Task: estimate the RPBE//rev-vdW-DF2 result for the dissociation of adsorbed CH3CH2I to adsorbed CH2CH2I and H on Ru(0001) with 2.5 preadsorbed acetylacetonate ligands per nm² (1.59 nm² cell, acac: acetylacetonate) (remark: the barrier may be too high, as the path starts above the reactants' lowest state).
Answer: ETS relative to the gas-phase reactant 1.63 eV

Task: estimate the r²SCAN+rVV10//rev-vdW-DF2 result for the dissociation of adsorbed H2O2 to adsorbed OOH and H on Ir(111) with 3.1 preadsorbed acetylacetonate ligands per nm² (1.61 nm² cell, acac: acetylacetonate) (remark: the same calculation in rev-vdW-DF2 missed its lab check on clean surfaces' barriers; the layer has a lower arrangement that the search missed; the search may have missed a lower arrangement of the layer; any barrier to entering the layer is left out).
Answer: ETS relative to the gas-phase reactant -0.14 eV

Task: estimate the r²SCAN+rVV10//rev-vdW-DF2 result for the reaction AlH3(N(CH3)3)* → AlH2(N(CH3)3)* + H* on Mo(110) precovered with 3.6 N(CH3)2 per nm² (cell cross-section 1.12 nm^2) (remark: the same calculation in rev-vdW-DF2 missed its lab check on clean surfaces' barriers; the layer rearranges into a higher form than its reference, and a lower one may exist).
Answer: ETS relative to the gas-phase reactant -2.61 eV and change in apparent activation energy relative to the clean surface, both measured from the gas phase 1.27 eV

Q: What does r²SCAN+rVV10//rev-vdW-DF2 give for RhCl(PF3)2* dissociation to Rh(PF3)2* + Cl* on Al/Rh(211) with 5.6 Al atoms/nm² (cell cross-section 1.78 nm^2) (remark: the same calculation in rev-vdW-DF2 missed its lab check on clean surfaces' barriers; the slab's lower magnetic state isn't used)?
A: The ETS relative to the gas-phase reactant is -4.24 eV.